Computed values

[rev-vdW-DF2] H₃F₆N in R3: net magnetization = 0.0 μ_B/atom
[r2SCAN+rVV10] PtPbCl₆ in R3̄m: net magnetization = 0.0 μ_B/atom
[DFT (PBE)] CuIrTe3 in R3m: net magnetization = 0.0 μ_B/atom
[r2SCAN+rVV10] SnBi₃IF in P3̄m1: net magnetization = 0.0 μ_B/atom
[DFT (r2SCAN)] InLu₃ in P6₃/mmc (remark: the magnetic order is undecided): net magnetization = 0.0 μ_B/atom
[r2SCAN+D4] Cu2ZrCl6 in P-3: net magnetization = 0.0 μ_B/atom
[r2SCAN+rVV10] Ni₇Sr₃Si₄ in P6₃/mmc: net magnetization = 0.0 μ_B/atom
[r2SCAN+rVV10] LaCsGeTe₄ in P2₁: net magnetization = 0.0 μ_B/atom
[r2SCAN+rVV10] CuRbTe in P6₃/mmc: net magnetization = 0.0 μ_B/atom
[DFT (PBEsol)] SrInO(OH)3 in P1: net magnetization = 0.0 μ_B/atom
[DFT (r2SCAN)] PdAgRb₃O₄ in C2/m: net magnetization = 0.0 μ_B/atom
[DFT (r2SCAN)] LaYAl2O6 in R32: net magnetization = 0.0 μ_B/atom
[r2SCAN+rVV10] Sr₂NaGe₂N₂ in P2₁/m: net magnetization = 0.0 μ_B/atom
[DFT (r2SCAN)] PdCs₂Cl₂F₃ in I4/mmm: net magnetization = 0.0 μ_B/atom
[r2SCAN+rVV10] Bi₄BaGeI₄ in P2/m: net magnetization = 0.0 μ_B/atom
[DFT (r2SCAN)] In₃CdSb₄ in P4̄3m: net magnetization = 0.0 μ_B/atom
[DFT (r2SCAN)] PdLiTe in P4/nmm: net magnetization = 0.0 μ_B/atom
[DFT (r2SCAN)] PdK₂As₂ in Cmcm: net magnetization = 0.0 μ_B/atom
[DFT (r2SCAN)] Sn₂Mg₂Li in P3̄m1: net magnetization = 0.0 μ_B/atom
[DFT (r2SCAN)] PtGeS in Pca2₁: net magnetization = 0.0 μ_B/atom
[hybrid DFT (HSE06)] Mg₂AsN₃ in Cmc2₁: net magnetization = 0.0 μ_B/atom
[DFT (r2SCAN)] Nb₃As₂Se₅ in I4mm: net magnetization = 0.0 μ_B/atom
[DFT (r2SCAN)] Mg3Cd in P63/mmc: net magnetization = 0.0 μ_B/atom
[DFT (r2SCAN)] BeLi₆O₄ in P4₂/nmc: net magnetization = 0.0 μ_B/atom
[DFT (r2SCAN)] Rh₆Mg₄ScP₆ in Im3̄m: net magnetization = 0.0 μ_B/atom
[DFT (r2SCAN)] Pd2PtTl in I4/mmm: net magnetization = 0.0 μ_B/atom
[DFT (r2SCAN)] Sc₂ON in R3̄m: net magnetization = 0.0 μ_B/atom
[DFT (r2SCAN)] PbTmSr in I4/mmm (remark: 4f moments left out): net magnetization = 0.0 μ_B/atom
[DFT (r2SCAN)] delafossite AgFeO2 in R-3m: net magnetization = 0.0 μ_B/atom
[DFT (r2SCAN)] LiCdIn in P-6m2: net magnetization = 0.0 μ_B/atom
[DFT (r2SCAN)] Pb₂Na₂O₃ in R3c: net magnetization = 0.0 μ_B/atom
[DFT (r2SCAN)] LiPtBi in F-43m: net magnetization = 0.0 μ_B/atom